First-principles data

Heusler YAu2In (Fm-3m) by r2SCAN (remark: doubtful: it includes the strain energy of another functional's geometry) -> formation energy from the elements -0.8 eV per atom
TiNbCN (P4/mmm, no. 123) by AM05 -> formation energy from the elements -1.2 eV per atom
beryllium tin sulfide BeSnS2 (P-4m2, no. 115) by r2SCAN -> formation energy from the elements -0.5 eV per atom
lithium copper phosphide LiCu2P2 (I4/mmm, no. 139) by PBEsol -> formation energy from the elements -0.4 eV per atom
ordered Ta0.5Nb0.5C (R-3m, no. 166) by PBEsol -> formation energy from the elements -0.7 eV per atom
Zn2HgSeTe2 (I-4m2, no. 119) by PBEsol -> formation energy from the elements -0.4 eV per atom
anatase (titanium dioxide) by PBEsol -> formation energy from the elements -3.2 eV per atom [experiment: formation enthalpy -939.7 kJ/mol (anatase, 298 K)]
RuAu (P-6m2) by r2SCAN -> formation energy from the elements 0.6 eV per atom
intermetallic VFe2Cd (Fm-3m, no. 225) by r2SCAN (remark: doubtful: it includes the strain energy of another functional's geometry) -> formation energy from the elements 0.4 eV per atom
ZrTi3N4 (Pm-3m) by PBEsol -> formation energy from the elements -1.9 eV per atom
intermetallic SrLaBi (Imm2, no. 44) by SevenNet-0 (machine-learned potential) -> formation energy from the elements -0.7 eV per atom
silver tetraiodomercurate (P-42m, no. 111) by LDA -> formation energy from the elements -0.6 eV per atom
Ca2MgC3N6 (C2/m, no. 12) by PBEsol -> formation energy from the elements -0.9 eV per atom
silver barium arsenide AgBaAs (P-6m2, no. 187) by SevenNet-0 (machine-learned potential) -> formation energy from the elements -0.8 eV per atom
AlB2-type HfB2 (P6/mmm) by MACE-MPA-0 (machine-learned potential) -> formation energy from the elements -1.0 eV per atom [experiment: formation enthalpy -326.4 kJ/mol]
silver copper iodide AgCuI2 (I4/mcm, no. 140) by LAK (remark: doubtful: it includes the strain energy of another functional's geometry) -> formation energy from the elements 0.0 eV per atom